Compound; Space group; Theory; Magnetic moment per atom [μB per atom]
LaCo2In5; No. 71; DFT (r2SCAN); 0.00
Y4CuO7; C2/m; r2SCAN+U; 0.00
In2CrZr2Se6; No. 12; r2SCAN+rVV10; 0.00
Fe5Ge; No. 65; DFT (r2SCAN); 2.18
ZrFe4Ga; No. 216; DFT (r2SCAN); 1.33
C10H14Cl2CoN2O2; No. 2; r2SCAN+rVV10; 0.00
Ba8Pd2Cu; No. 12; r2SCAN+rVV10; 0.04
Fr8I3Br4; No. 12; r2SCAN+rVV10; 0.07
Ti5MnRh6; No. 10; DFT (r2SCAN); 0.00
TlAgMn2Br8; P-3; r2SCAN+U+rVV10; 0.67
Y5Re2O12; No. 12; DFT (r2SCAN); 0.05
YCoIn; C2/m; DFT (r2SCAN); 0.00
YRhBi2; I4/mmm; r2SCAN+rVV10; 0.12
V3PdAg; I4mm; DFT (r2SCAN); 0.00
Tl2BaUCl8; No. 47; r2SCAN+rVV10; 0.17
CrMnZn2; No. 6; DFT (r2SCAN); 0.00